GaAl6P3As4 (Imm2), neutral Ga-on-As antisite (site 4 of 4), 28-atom cell by HSE06 (remark: doubtful: a hybrid seldom loses a moment, so this one has probably kept a false state from its start) -> theoretical maximum gap around the Fermi energy 0.629 eV, theoretical energy gap between occupied and unoccupied states 0.000 eV, total magnetic moment per cell 0.000 Bohr magnetons, maximum local spin moment 0.000 Bohr magnetons
HfSnS2Se2 (C2), P substituting for S (3-fold site), 1 in 8 by r2SCAN -> theoretical maximum gap around the Fermi energy 0.255 eV, theoretical energy gap between occupied and unoccupied states 0.000 eV
Cs3KAu2P2 (Pm), neutral F interstitial, 32-atom cell by r2SCAN0 (remark: doubtful) -> theoretical maximum gap around the Fermi energy 1.076 eV, theoretical energy gap between occupied and unoccupied states 1.076 eV
Ag$_{2}$W$_{2}$O$_{7}$ (P$\bar{1}$), $\mathrm{Pb_{Ag}}$ (site 1 of 2), 1/8 substitution by r2SCAN+rVV10 -> theoretical maximum gap around the Fermi energy 1.752 eV, theoretical energy gap between occupied and unoccupied states 0.000 eV
La$_{2}$W$_{3}$O$_{12}$ (C2/c), $\mathrm{Sc_{La}}$, 1/4 substitution by HSE06 -> theoretical maximum gap around the Fermi energy 5.276 eV, theoretical energy gap between occupied and unoccupied states 5.276 eV
delafossite YCuO2 (R-3m) by HSE06 -> theoretical maximum gap around the Fermi energy 3.946 eV, theoretical energy gap between occupied and unoccupied states 3.946 eV; vs experiment: YCuO2 (phase not stated): optical gap = 3.5 eV
ZnIn$_{2}$VO$_{6}$ (P1), neutral vanadium-on-indium antisite (site 1 of 2), 30-atom supercell by HSE06 (remark: doubtful) -> theoretical maximum gap around the Fermi energy 2.344 eV
Pb2CdO2I2, sheet by HSE06 -> theoretical maximum gap around the Fermi energy 3.464 eV, theoretical energy gap between occupied and unoccupied states 3.464 eV
CuZn$_{2}$P$_{2}$O$_{8}$ (P$\bar{1}$), $\mathrm{Hg_{Zn}}$, 1/4 substitution by DD-r2SCANH (remark: doubtful) -> theoretical maximum gap around the Fermi energy 5.288 eV
Y$_{3}$BiO$_{7}$ (P$\bar{1}$) by HISS -> theoretical maximum gap around the Fermi energy 3.984 eV, theoretical energy gap between occupied and unoccupied states 3.984 eV
Ga$_{4}$Al$_{4}$Se$_{7}$S (P3m1), neutral $\mathrm{V_{Al}}$ (site 2 of 4), 48-atom supercell by RS-DDH (remark: doubtful) -> theoretical maximum gap around the Fermi energy 0.445 eV, total magnetic moment per cell 0.500 Bohr magnetons, maximum local spin moment 0.030 Bohr magnetons
spinel CdIn$_{2}$O$_{4}$, $\mathrm{Ga_{In}}$, doped with 12.5% gallium by HSE06 -> theoretical maximum gap around the Fermi energy 2.558 eV, theoretical energy gap between occupied and unoccupied states 2.558 eV
YHBrI (P$\bar{6}$m2) by PBE0-1/3 -> theoretical maximum gap around the Fermi energy 5.220 eV, theoretical energy gap between occupied and unoccupied states 5.220 eV
ZnSeO$_{3}$ (Pnma), $\mathrm{Cd_{Zn}}$, 1/8 substitution by HSE06 -> theoretical maximum gap around the Fermi energy 5.048 eV, theoretical energy gap between occupied and unoccupied states 5.048 eV
Cs2ZrBr5I (I4mm), Rb substituting for Cs, 1 in 8 by HSE06 -> theoretical maximum gap around the Fermi energy 3.333 eV, theoretical energy gap between occupied and unoccupied states 3.333 eV
ScGaAlN$_{3}$ (P6$_{3}$mc), neutral $\mathrm{V_{Al}}$, 36-atom supercell by HSE06 -> theoretical maximum gap around the Fermi energy 1.788 eV, theoretical energy gap between occupied and unoccupied states 0.315 eV, total magnetic moment per cell 3 Bohr magnetons, maximum local spin moment 0.581 Bohr magnetons
Cd7ZnS2Se6 (Pm), Ga substituting for Cd (site 4 of 7), 1 in 14 by HSE06 -> theoretical maximum gap around the Fermi energy 1.127 eV, theoretical energy gap between occupied and unoccupied states 0.000 eV
Cs$_{3}$H$_{2}$F (I4/mmm) by SCAN0 -> theoretical maximum gap around the Fermi energy 4.466 eV, theoretical energy gap between occupied and unoccupied states 4.466 eV
RbInW$_{2}$O$_{8}$ (P$\bar{3}$m1), $\mathrm{Ta_{W}}$, 1/6 substitution by HSE06 -> theoretical maximum gap around the Fermi energy 4.825 eV, theoretical energy gap between occupied and unoccupied states 1.520 eV, total magnetic moment per cell 1 Bohr magnetons, maximum local spin moment 0.662 Bohr magnetons
AlAs (P42/mnm), Sb substituting for As, 1 in 16 by PBEsol -> theoretical maximum gap around the Fermi energy 1.207 eV, theoretical energy gap between occupied and unoccupied states 1.207 eV; vs experiment: undoped AlAs (F-43m): band gap = 2.16 eV (approximate)
InAlN2 (R3m), neutral N vacancy (next to 4 In), 32-atom cell by HSE06 (remark: doubtful: the moment doesn't fit the electron count, so bands are partly filled on this k-mesh) -> theoretical maximum gap around the Fermi energy 1.569 eV, theoretical energy gap between occupied and unoccupied states 0.000 eV, total magnetic moment per cell 0.750 Bohr magnetons, maximum local spin moment 0.036 Bohr magnetons; vs experiment: Al0.5In0.5N (alloy, wurtzite, P63mc): optical gap = 2.56 eV (film, sputtered on sapphire, degenerate n-type 10^20-10^21 cm-3, Burstein-Moss shifted)
La$_{2}$H$_{2}$Cl$_{3}$I (P3m1), $\mathrm{F_{Cl}}$ (site 2 of 3), 1/12 substitution by rVV10 -> theoretical maximum gap around the Fermi energy 2.972 eV, theoretical energy gap between occupied and unoccupied states 2.972 eV
Cd$_{2}$MnSbO$_{6}$ (C2/m), $\mathrm{Bi_{Cd}}$, 1/8 substitution by PBEsol (remark: not the ground state; doubtful) -> theoretical maximum gap around the Fermi energy 0.313 eV
Y$_{2}$MnSnO$_{6}$ (R3) by r2SCAN -> theoretical maximum gap around the Fermi energy 1.741 eV, theoretical energy gap between occupied and unoccupied states 1.741 eV
double perovskite Sr2AlTaO6 (Fm-3m), Nb substituting for Ta, 1 in 4 by HISS -> theoretical maximum gap around the Fermi energy 5.782 eV, theoretical energy gap between occupied and unoccupied states 5.782 eV
CuAlSSe (Cc), $\mathrm{As_{S}}$, 1/10 substitution by PBEsol -> theoretical maximum gap around the Fermi energy 1.239 eV, theoretical energy gap between occupied and unoccupied states 0.000 eV
CdZnGeO$_{4}$ (I2$_{1}$2$_{1}$2$_{1}$), neutral $\mathrm{V_{Ge}}$, 28-atom supercell by HSE06 -> theoretical maximum gap around the Fermi energy 2.193 eV, theoretical energy gap between occupied and unoccupied states 2.193 eV, total magnetic moment per cell 4 Bohr magnetons, maximum local spin moment 0.761 Bohr magnetons
orthorhombic LaInO$_{3}$ (Pnma) by r2SCAN+SOC -> theoretical maximum gap around the Fermi energy 3.528 eV, theoretical energy gap between occupied and unoccupied states 3.528 eV
In6GaP7 (Imm2), Cd substituting for In (site 3 of 3), 1 in 12 by r2SCAN -> theoretical maximum gap around the Fermi energy 0.968 eV, theoretical energy gap between occupied and unoccupied states 0.000 eV
MgZn6O7 (R3), neutral H interstitial, 28-atom cell by HSE06 -> theoretical maximum gap around the Fermi energy 2.464 eV, theoretical energy gap between occupied and unoccupied states 0.000 eV
Na$_{3}$POS$_{3}$ (Cmc2$_{1}$), neutral $\mathrm{O_{i}}$, 32-atom supercell by evGW@r2SCAN -> theoretical maximum gap around the Fermi energy 5.789 eV, theoretical energy gap between occupied and unoccupied states 5.789 eV
CdZnIn$_{4}$O$_{8}$ (C2/m), neutral $\mathrm{V_{O}}$ (next to 3 In and 1 Zn), 28-atom supercell by PBEsol -> theoretical maximum gap around the Fermi energy 0.231 eV, theoretical energy gap between occupied and unoccupied states 0.231 eV